Simulation summary

Task: estimate the DFT (r2SCAN) result for a molybdenum substitutional on tantalum (MoTa) in Ti₂TaRuAl₄ (space group #25) (1-in-4 replacement).
Answer: cell parameter a 3.914 angstrom, lattice parameter b 3.880 angstrom, lattice parameter c 8.157 angstrom, average distance from the dopant site to its 12 nearest neighbors 2.772 angstrom and volumetric strain based on volume per atom -0.636 %

Q: What does DFT (r2SCAN) give for an antimony substitutional on bismuth (SbBi) (site 2 of 2) in BaBiO₃ (space group #146) (1-in-8 replacement)?
A: The cell parameter a is 6.075 angstrom, the lattice parameter c is 16.77 angstrom, the average distance from the dopant site to its 6 nearest neighbors is 2.009 angstrom and the volumetric strain based on volume per atom is -1.693 %.

Task: estimate the hybrid DFT (HSE06) result for neutral antisite copper on the tin sublattice (CuSn) in Ag₂CuSn (space group #123) (simulation box of 32 atoms).
Answer: mean density of states in a window of roughly ±0.4 eV centred on EF 0.231 states/eV per atom

Task: estimate the DFT-PBEsol result for a lanthanum substitutional on strontium (LaSr) in SrTiO₃ (space group #167) (1-in-8 replacement).
Answer: cell parameter a 5.510 angstrom, lattice parameter c 13.44 angstrom, average distance from the dopant site to its 12 nearest neighbors 2.711 angstrom and volumetric strain based on volume per atom 0.153 %

Q: What does DFT (r2SCAN) give for Ti₄Ni₂P₃ (space group #38)?
A: The cell parameter a is 3.460 angstrom, the lattice parameter b is 10.77 angstrom, the lattice parameter c is 6.315 angstrom, the ρ is 5.668 g/cm³, the average nearest-neighbour interatomic distance is 2.395 angstrom and the minimum atomic pair distance r_min is 2.302 angstrom.

Q: What does DFT (r2SCAN) give for an Y₄AlCl₅(010) slab (space group #12) (d_slab = 3.7 Å)?
A: The surface energy σ is 0.57 J/m2.

Task: estimate the hybrid DFT (HSE06) result for a Sc₃SiTe₂(010) slab (space group #12) (d_slab = 6.0 Å).
Answer: theoretical Eg 0.00 eV

Q: What does DFT (r2SCAN) give for a CaLaCo₄As₄(101) slab (space group #123) (d_slab = 7.4 Å) (remark: doubtful: the cells may be in different spin or electronic states, so their differences needn't come from the stated change)?
A: The magnetization M is 0.25 μB/atom.

Task: estimate the PBEsol+DMFT result for a tin substitutional on aluminum (SnAl) in Nb₂AlC MAX phase (space group #194) (25% Sn substitution).
Answer: largest local d moment surviving at long times in the paramagnet 0.083 μB and largest instantaneous d-electron local moment 1.703 μB

Q: What does rev-vdW-DF2 give for a Ca₄N₂BrI(112̄0) slab (space group #166) (d_slab = 9.3 Å) (remark: doubtful: it includes the strain energy of another functional's geometry)?
A: The surface energy σ is 0.89 J/m2.

Task: estimate the rMS-RPBEl result for a ScMoO₂(101̄0) slab (space group #166) (d_slab = 4.4 Å) (remark: doubtful).
Answer: mean density of states in a window of roughly ±0.2 eV centred on EF 0.267 states/eV per atom

Q: What does hybrid DFT (HSE06) give for Ge substituting for Si in PuSi (space group Pnma) (25% Ge)?
A: The mean density of states in a window of roughly ±0.4 eV centred on EF is 0.323 states/eV per atom, the spin polarisation in the vicinity of the Fermi level is 14.60 %, the net spin magnetic moment per cell is 23.64 μB and the max. atomic spin moment ms is 5.086 μB.

Task: estimate the hybrid DFT (HSE06) result for the (10-10) surface of Ta3V3Rh2 (space group R32) (10.0 Å film) (remark: doubtful: it includes the strain energy of another functional's geometry).
Answer: surface energy σ 3.12 J/m2

Task: estimate the SOGGA result for a (010)-oriented slab of WIrCo₂ (t_film ≈ 9 Å, surface ∥ parent {10-10}_hex).
Answer: magnetization M 0.18 μB/atom

Task: estimate the hybrid DFT (HSE06) result for a PdNiIn₃(112̄0) slab (space group #164) (d_slab = 8.9 Å).
Answer: mean density of states in a window of roughly ±0.2 eV centred on EF 0.326 states/eV per atom

Task: estimate the hybrid DFT (HSE06) result for a neutral Ni vacancy in NiMn2O4 (space group Imma) (28-atom cell).
Answer: theoretical largest spacing between adjacent energy levels near the Fermi level 1.082 eV, theoretical HOMO-LUMO gap 1.082 eV, net spin magnetic moment per cell 0.000 μB and max. atomic spin moment ms 4.413 μB